Simulation summary

Compound & Space group & System & Method & Remark & Result & observed \\
\hline
FeTa & R-3m & - & r2SCAN & - & theoretical band gap 0.00 eV & - \\
F7Mn2Rb3 & I4/mmm & - & the RPA on the spins' coupling (on r2SCAN+U's orbitals) & - & energy of antiparallel relative to parallel spins in the random phase approximation -20 meV per magnetic atom; J_RPA for the M–X–M superexchange path -3.9 meV & - \\
CaMg7Si8O24 & P1 & - & HSE06 & - & theoretical band gap 6.72 eV & - \\
Mn2O8Sn3 & P63mc & - & r2SCAN+U & - & ΔEf -1.93 eV per atom & - \\
ordered TiGe0.25Si1.75 & I212121 & - & r2SCAN & - & net magnetic moment μ 0.00 μ_B/atom & - \\
Co2Ge2La (116) surface & I4/mmm & - & r2SCAN & - & surface energy γ 1.26 J m-2 & - \\
AsTeTh & P4/nmm & - & r2SCAN+rVV10 & - & net magnetic moment μ 0.00 μ_B/atom & - \\
cubic perovskite KO3U & - & - & HSE06 & - & theoretical minimum direct band gap 3.77 eV & - \\
ordered CdGeAs1.5P0.5 & C2 & - & QSGW & - & QSGW direct band gap 0.88 eV & - \\
ilmenite-type GeMnO3 & R-3 & - & r2SCAN+U & - & density ρ 5.57 g/cc; formation energy with respect to competing phases -11 meV per atom & GeMnO3 (orthopyroxene, Pbca): density 4.777 g/cm³ (calculated from lattice constants, X-ray diffraction) \\
AlCuSSe & I212121 & - & r2SCAN & - & G 35 GPa; modulus of elasticity 90 GPa & - \\
Sc2Th & R-3m & - & r2SCAN & - & ΔEf 0.03 eV per atom & - \\
wulfenite (PbMoO4) & I41/a & (123) surface & r2SCAN & - & surface energy γ 0.33 J m-2 & - \\
C3Hf4N & R-3m & - & r2SCAN & - & B0 252 GPa & - \\
La3O6V & Cmc21 & - & r2SCAN+U & not an altermagnet & transport spin polarization for the optimal current direction 0.00 %; max. AM spin splitting 0.00 eV; mean altermagnetic spin-splitting energy ⟨ΔE⟩ 0.000 eV & - \\
murchisite (Cr5S6) & P-31c & - & r2SCAN & - & maximum on-site magnetic moment 3.41 μ_B; net magnetization 0.22 T; modulus of the electron spin polarization P(EF) 13 %; energy of the lowest non-ferromagnetic order relative to the ferromagnetic state -34 meV per magnetic atom & ordered moment 2.78 μB (for Cr, 4.2 K, Cr III site), saturation moment per atom 0.05 μB (ordered NiAs type, maximum value, in ferrimagnetic state above 158 K) \\